First-principles data

| formula | symmetry | system | measured | functional | remark | result |
|---|---|---|---|---|---|---|
| rock-salt InN | Fm-3m | (001) surface, 9.3 Å film | - | GGA-PBE | doubtful | density of states within about 0.2 eV of the Fermi level 0.055 states/eV per atom |
| (100)-oriented BiCuOTe surface | P4/nmm | 6.1 Å thick | - | GGA-PBE | doubtful | density of states within about 0.2 eV of the Fermi level 0.154 states/eV per atom |
| (010)-oriented CaBAs surface | C2/m | 3.6 Å thick | - | GGA-PBEsol | doubtful | density of states within about 0.2 eV of the Fermi level 0.849 states/eV per atom |
| (100)-oriented FeCoBaAs2 surface | I-4m2 | 3.9 Å thick | - | GGA-PBEsol | doubtful | density of states within about 0.2 eV of the Fermi level 1.595 states/eV per atom |
| VMoN2 | P-6m2 | - | - | LDA | - | density of states within about 0.2 eV of the Fermi level 0.378 states/eV per atom; mean Fermi velocity 3.845 10⁵ m/s |
| Pt2Mo-type VNi2 | Immm | (001) surface, 15.0 Å film | - | WC | - | density of states within about 0.2 eV of the Fermi level 1.085 states/eV per atom |
| Rh2Co4Ni | Imm2 | - | - | GGA-PBE | - | density of states within about 0.2 eV of the Fermi level 1.325 states/eV per atom; spin polarisation near the Fermi level -32.68 %; largest spin moment on one atom 1.832 μB |
| LuS (lutetium monosulfide) | - | (001)-cut slab, thickness ≈ 11 Å | - | r²SCAN | - | density of states within about 0.2 eV of the Fermi level 0.426 states/eV per atom |
| In2BaSiGe | I4mm | - | - | GGA-PBEsol | doubtful | density of states within about 0.2 eV of the Fermi level 0.385 states/eV per atom |
| CoFeB | Ima2 | - | - | GGA-PBE | - | density of states within about 0.2 eV of the Fermi level 0.640 states/eV per atom; spin polarisation near the Fermi level -18.96 %; largest spin moment on one atom 2.053 μB |
| (010)-oriented NiPt5Si3 surface | Amm2 | 16.9 Å thick | - | r²SCAN | - | density of states within about 0.2 eV of the Fermi level 0.222 states/eV per atom |
| (11-20)-oriented ordered Rb3P0.5As0.5 surface | P-6m2 | 12.2 Å thick | - | GGA-PBE | doubtful: the cells may differ in a second way, such as a distortion that only some of them made, so their differences needn't come from the stated change | density of states within about 0.2 eV of the Fermi level 0.231 states/eV per atom |
| InHg | - | (11-20)-cut slab, thickness ≈ 7 Å, Pb substituted for the outermost Hg | - | GGA-PBE | doubtful | density of states within about 0.2 eV of the Fermi level 0.417 states/eV per atom |
| HfTiN | Cmmm | - | - | revPBE | - | density of states within about 0.2 eV of the Fermi level 0.444 states/eV per atom |
| MoSi | P2_13 | - | - | LDA | - | density of states within about 0.2 eV of the Fermi level 0.662 states/eV per atom |
| Co (cobalt metal) | Fd-3m | - | Co (phase not stated): ordered moment 1.71 μB (for Co, net of 3d and 4s parts, neutron diffraction) | GGA-PBE | - | density of states within about 0.2 eV of the Fermi level 1.098 states/eV per atom; spin polarisation near the Fermi level -74.52 %; largest spin moment on one atom 1.898 μB |